Calculated properties

We ran DD-PBE0 on HSE06 geometries on a pair made of a missing zinc atom and an indium substitutional on zinc in wurtzite ZnO [P63mc, no. 186] (charge +1, spin 1, about Cs symmetry, nucleus: Zn with 4 O at 1.94 to 2.00 Å, 2.0 Å from the atom with the most spin, mean of 2 alike, the lower in isotropic coupling's size of 2 such) (remark: the isotropic part lacks core polarization) and found that its isotropic hyperfine coupling constant of ⁶⁷Zn is -9.38 MHz and its axial hyperfine parameter b(⁶⁷Zn) (where A∥ = a + 2b) is -0.91 MHz.